DFT results

| formula | space group | theory | charge-current spin polarization P_j (majority spin positive) [%] | smallest principal value of the plasma frequency tensor [eV] | maximum directional plasma frequency ω_p,max [eV] | resistivity–MFP product [10⁻¹⁶ Ω m²] | (ρλ)_min (best transport axis) [10⁻¹⁶ Ω m²] | highest ρλ among the transport axes [10⁻¹⁶ Ω m²] |
|---|---|---|---|---|---|---|---|---|
| C15 UIr2 | - | r2SCAN | -10 | 3.47 | 3.47 | 11.0 | 11.0 | 11.0 |
| ScV2Al20 | Fd-3m | r2SCAN | 0.00 | 2.61 | 2.61 | 29.9 | 29.9 | 29.9 |
| La4PtCu3 | Pm | r2SCAN | 0.00 | 2.65 | 2.99 | 19.3 | 16.5 | 24.5 |
| CaLu2Co9 | R-3m | r2SCAN | 60 | 3.13 | 3.26 | 16.7 | 15.4 | 17.4 |
| GdCo2Si2 | I4/mmm | r2SCAN | 0.00 | 3.10 | 3.17 | 20.1 | 19.2 | 22.4 |
| Ni4Ga3Ge | R3 | r2SCAN | 0.00 | 4.09 | 4.26 | 17.2 | 16.5 | 17.6 |
| MnIr3Al4 | Pmmm | r2SCAN | -6 | 3.30 | 5.13 | 16.5 | 11.3 | 26.7 |
| δ-Ni2Al3 | P-3m1 | r2SCAN | 0.00 | 4.46 | 5.75 | 14.3 | 12.4 | 20.9 |
| B2 MnNi | Pm-3m | r2SCAN | 80 | 6.34 | 6.34 | 10.0 | 10.0 | 10.0 |
| Cu2Al3 | P-3m1 | r2SCAN | 0.00 | 5.79 | 6.42 | 14.0 | 13.3 | 15.5 |
| GdHfRh2 | Fm-3m | r2SCAN | 0.00 | 5.98 | 5.98 | 9.0 | 9.0 | 9.0 |
| TaCoSi | Pnma | r2SCAN | 0.00 | 1.18 | 1.75 | 55.0 | 41.2 | 75.6 |
| B2 CoGa | Pm-3m | r2SCAN | 0.00 | 4.61 | 4.61 | 13.4 | 13.4 | 13.4 |
| Ni3Al13 | R3c | r2SCAN | 0.00 | 3.21 | 3.34 | 20.9 | 20.5 | 21.1 |
| Zr2CuAl5 | Pbam | r2SCAN | 0.00 | 4.78 | 4.86 | 17.2 | 15.9 | 18.4 |
| Fe2Co3Si | P-3m1 | r2SCAN | 90 | 4.93 | 5.84 | 13.6 | 11.9 | 19.2 |
| ScCo2Ge | Fm-3m | r2SCAN | 0.00 | 3.82 | 3.82 | 19.5 | 19.5 | 19.5 |
| TaRhSi | Pnma | r2SCAN | 0.00 | 1.60 | 1.95 | 53.3 | 42.5 | 61.1 |
| NiCuAl | P3m1 | r2SCAN | 0.00 | 6.57 | 6.94 | 7.6 | 7.5 | 7.7 |
| RuIr2 | Immm | r2SCAN | 0.00 | 8.89 | 9.72 | 4.5 | 4.1 | 4.8 |
| MgCu7Al5 | Imm2 | r2SCAN | 0.00 | 3.52 | 4.87 | 20.8 | 15.0 | 27.6 |
| GdCu5Al7 | Imm2 | r2SCAN | 0.00 | 3.54 | 4.72 | 19.8 | 15.1 | 26.2 |
| Mg5MnRh6 | Cmmm | r2SCAN | 0.00 | 4.14 | 4.26 | 14.1 | 13.6 | 14.6 |
| ScCoAl | Amm2 | r2SCAN | 0.00 | 1.23 | 1.88 | 32.7 | 24.8 | 60.3 |